Calculated properties

Crystal	Case	Functional	Remark	Result
a free-standing (101) film of 6 cation layers cut from rutile (P42/mnm) GeO2	2×1 cell, with 2 × (O added as a peroxide) on each face per 46 Å² cell	one-shot HSE06 on r²SCAN+rVV10 orbitals and geometries	not checked against measurements	surface energy γ (mean of both faces, relative to the crystal and free O2 at 0 K) 2.1 J/m2; energy above the bulk rutile polymorph (P42/mnm) plus free O2 at 0 K 506.8 meV per cation; adsorption energy per O atom as peroxide, relative to the bare film and O2 (negative if favorable) 0.725 eV; ionisation potential shift relative to the clean slab (measured from the bulk valence band maximum, averaged over the two faces) 1.33 eV
isolated slab with 8 metal-atom layers built from bulk P42/nmc Hf0.5Zr0.5O2 in the (100) orientation	indexed on a 3.6 × 3.6 × 5.2 Å cell, Hf and Zr in alternate planes, with 1 HCl taken up on each face per 37 Å² cell	r²SCAN on r²SCAN+rVV10 geometries	not checked against measurements	surface energy γ (mean of both faces, relative to the crystal and free HCl at 0 K) 0.5 J/m2; relative energy (references: bulk monoclinic P21/c and free HCl, 0 K) 262.5 meV per cation; parent bulk phase energy with the monoclinic (P21/c) bulk set to zero 113.7 meV per cation
free-standing fluorite (Fm-3m) CeO2(110) slab with 8 cation layers	with 2 NH3 taken up on each face per 42 Å² cell	r²SCAN on r²SCAN+rVV10 geometries	not checked against measurements	surface energy γ (mean of both faces, relative to the crystal and free NH3 at 0 K) 0.7 J/m2; energy referenced to bulk c-fluorite (Fm-3m) and free NH3 at 0 K 222.6 meV per cation; reaction energy per NH3 taken up by the bare film (negative if exothermic) -0.692 eV
free-standing HfO2 slab (parent phase: polar orthorhombic Pca21, orientation: (010), cation layers: 6)	polar axis c, at -3% biaxial strain, bare	LDA on r²SCAN+rVV10 geometries	not checked against measurements; it may have no barrier to the lower form; only metastable	surface energy γ (mean of both faces, relative to the equally strained crystal) 2.3 J/m2; E_rel (ref. bulk m-phase, P21/c, at zero strain) 691.2 meV per cation; absolute vacuum-level difference between the two surfaces 0.00 eV